Calculations on Pd3Cu2AgIn2 in R3m (at the lattice parameters of Pd3Au2AgIn2) with r2SCAN meta-GGA yield a calculated energy gap of 0.00 eV.

Calculations on TaSe5 in Cmcm ((100) biaxial strain, ε = +1%) with r²SCAN+D3(BJ) yield a volume per atom of 25.1 Å^3/atom.

With MACE-MPA-0 (machine-learned potential), we obtain for NbIr2 in P6/mmm a second-order elastic constant C44 of 29.61 GPa, a Hill-averaged Poisson ratio of 0.404, a longitudinal sound velocity vl (polycrystalline) of 4.614 km s⁻¹, an isotropic aggregate VS of 1.853 km s⁻¹ and a θD from the mean sound velocity of 249.6 K.

Calculations on Cs3RbPd2H4 in Amm2 with DFT (PBEsol) yield a cell length a of 6.181 Å, a cell length b of 6.185 Å, a unit-cell parameter c of 13.05 Å, a volumetric mass density of 4.665 g/cc and an avg. NN distance rNN of 2.229 Å.

Calculations on Li3NbS3Se in R3m with DFT (PBEsol) yield a second-order elastic constant C33 of 15.32 GPa, a second-order elastic constant C44 of 10.45 GPa, a Hill-averaged Poisson ratio of 0.268, a longitudinal sound velocity vl (polycrystalline) of 2.997 km s⁻¹, an isotropic aggregate VS of 1.687 km s⁻¹ and a θD from the mean sound velocity of 184.6 K.

With MVS, we obtain for VFeCoNi in Pmmm (on the lattice of VFeCoAg) (remark: doubtful) a density of states within about 0.2 eV of the Fermi energy of 0.737 states/eV per atom, an average electron speed at the Fermi level of 2.417 10⁵ m/s, a spin polarization near the Fermi level of -78.51 % and a largest single-site spin moment (m_max) of 2.668 μB.

Calculations on GeSi5 in P3m1 (-2.4% strain applied along the [11-20] axis) with PET-MAD-S 1.6 (machine-learned potential) yield a volume per atom of 20.3 Å^3/atom.

Calculations on Na4Y2ScInSe8 in C2/m with HSE06 hybrid DFT (remark: doubtful: it includes the strain energy of another functional's geometry) yield a formation energy of -1.64 eV atom⁻¹.

With rev-vdW-DF2, we obtain for MgSn2ZnO4 in Pmm2 a volume per atom of 18.2 Å^3/atom.

Calculations on Mg3La4Ge in P4/mmm ((110) biaxial strain, ε = +1%) with PET-OMAD-S (machine-learned potential) yield a volume per atom of 29.0 Å^3/atom.

With DFT (PBEsol), we obtain for Pt4NiGa in Cmmm (antiferromagnetic order between adjacent (110) planes) a volume per atom of 14.0 Å^3/atom.

With DFT (PBEsol), we obtain for ZrTiZnGa in I-4m2 (biaxially strained by -3.6% in the (001) plane, cell otherwise fixed) a density of states within about 0.2 eV of the Fermi energy of 0.715 states/eV per atom, an average electron speed at the Fermi level of 3.715 10⁵ m/s, a total energy per atom referenced to zero strain of 39.55 meV atom⁻¹ and a mean biaxial stress (tension positive) of -10.95 GPa.